DFT results

HSE06 gives a defect pair of substitutional Ba on the Hf site and substitutional S on the O site (BaHf–SO) in monoclinic HfO₂ (charge +1, spin 1/2, on the O site with 3 Hf at a mean 2.08 Å, about C1 symmetry, nucleus: S with 2 O at 1.66 to 2.02 Å, 3 Hf at 2.48 to 3.21 Å and 1 Ba at 2.84 Å, part of the defect and with the most spin) (remark: this charge is never the stable one) a N↑ − N↓ in the atom's Voronoi cell of 0.501 electrons, a s-orbital spin population in the atom's PAW sphere of 0.045 electrons, a p contribution to the site's PAW-sphere spin magnetisation of 0.306 electrons and a d-projected spin magnetization within the atom's PAW sphere of 0.011 electrons.